## freestanding (001)-oriented Hf0.5Zr0.5O2 thin film 6 cation layers thick, cut from the ferroelectric orthorhombic Pca2_1 phase, polar axis c, Hf and Zr in alternate planes, 1×2 cell, with 2 × (OH⁻ added on the positive face and H⁺ added on the negative face), doped with 1 La for Hf and 1 F for O per 53 Å² cell, dopants in the outermost cation layer at the polarization's positive face
LDA on r2SCAN+rVV10 geometries results
remark: not checked against measurements
solution energy (taking up hexagonal La2O3 and HF and giving off monoclinic HfO2 and H2O): -2.323 eV per La

## freestanding (010)-oriented ZrO2 thin film 6 cation layers thick, cut from the ferroelectric orthorhombic Pca2_1 phase, c as the polar axis, adsorbate-free 2×1 supercell of area 54 Å² containing 2 La_Zr and 1 V_O, dopants in the first cation layer from the surface
one-shot HSE06 on r2SCAN+rVV10 orbitals and geometries results
remark: not checked against measurements; includes a lasting rearrangement of the host
solution energy (taking up hexagonal La2O3 and giving off monoclinic ZrO2): -0.526 eV per La